Computed values

PtMn4 (I4/m); PBEsol+DMFT (remark: not the ground state); largest long-lived d-shell local moment in the paramagnetic state: 1.003 μ_B; largest unscreened (instantaneous) d-shell local moment: 2.299 μ_B; mass enhancement factor: 2.218